Computed values

Q: What does HSE06 + Boltzmann transport with a constant mean free path give for La2CCl (R-3m) (r2SCAN-relaxed structure) (remark: the same calculation in r2SCAN missed its lab check; so anisotropic that a polycrystal's value can lie far from the mean)?
A: The single-band carrier concentration at 295 K from the absolute value of the mean RH is 1.67 ×10²² cm⁻³ and the μH(295 K) per nm of mean free path is 1.72 cm²/Vs.